Crystal & Space group & Method & Remark & Excess enthalpy over a mechanical mixture of Pa-3 PtAs$_{2}$ and Pa-3 PdAs$_{2}$ [meV atom⁻¹] \\
\hline
PdPtAs$_{4}$ & No. 14 & LAK & doubtful: it includes the strain energy of another functional's geometry & 1.247 \\